DFT results

compound	symmetry	theory	elastic constant C44 [GPa]	νH	longitudinal wave velocity of the polycrystalline aggregate [km s⁻¹]	aggregate shear-wave velocity VS [km s⁻¹]	ΘD (elastic) [K]
Mg3BeN2O	P4/mmm	CHGNet 0.3.0 (machine-learned potential)	49.22	0.267	8.433	4.755	722.1